Computed values

| crystal | symmetry | case | method | work function [eV] |
|---|---|---|---|---|
| Ni2NbSn | Fm-3m | (221) surface, no spin | DFT-r2SCAN | 4.60 |